Computed values

Within CHGNet 0.3.0 (machine-learned potential), RuCoPtSi<sub>6</sub> in Imm2 (+1% isotropic strain within the (100) plane) (remark: doubtful: it relaxed to a cell whose proportions differ from the given one's by over 8%) is found to have an energy relative to the unstrained cell of 1.868 meV/atom and a mean in-plane stress, positive in tension of 1.837 GPa.